CuHg2BS4 in I-4
functional: r²SCAN+D4
ΔH<sub>f</sub>: -0.32 eV/atom

Bi10 Te3 in R-3m
functional: r²SCAN+D4
ΔH<sub>f</sub>: -0.10 eV/atom

Fe3Zn in Cmmm
functional: r²SCAN
ΔH<sub>f</sub>: 0.00 eV/atom

V6Fe7 in R-3m
functional: r²SCAN
ΔH<sub>f</sub>: 0.01 eV/atom

Y3GeTe2 in Immm
functional: r²SCAN+rVV10
ΔH<sub>f</sub>: -1.51 eV/atom

Ag1 Al1 Se4 Zn2 in I-4
functional: r²SCAN+rVV10
ΔH<sub>f</sub>: -0.75 eV/atom

Mo2 O6 Sc1 in P2<sub>1</sub>/c
functional: r²SCAN
ΔH<sub>f</sub>: -2.59 eV/atom

alpha-copper(II) orthovanadate
functional: r²SCANh
ΔH<sub>f</sub>: -1.75 eV/atom

PtAg in P-6m2
functional: r²SCAN+rVV10
ΔH<sub>f</sub>: -0.07 eV/atom

Mg3 O6 W1 in P2<sub>1</sub>/c
functional: r²SCAN
ΔH<sub>f</sub>: -2.74 eV/atom

In1 Ni2 Y2 in P4/mbm
functional: r²SCAN
ΔH<sub>f</sub>: -0.50 eV/atom

Ge1 Nb5 in Cmmm
functional: r²SCAN
ΔH<sub>f</sub>: -0.19 eV/atom

TlCu4S3 in P4/mmm
functional: r²SCAN
ΔH<sub>f</sub>: -0.30 eV/atom

BaCaSn in Pnma
functional: HSE
ΔH<sub>f</sub>: -0.77 eV/atom

Ag1 Ga1 Mg1 in Immm
functional: r²SCAN
ΔH<sub>f</sub>: -0.12 eV/atom

Bi1 Mo1 O4 in Pnna
functional: r²SCAN
ΔH<sub>f</sub>: -1.78 eV/atom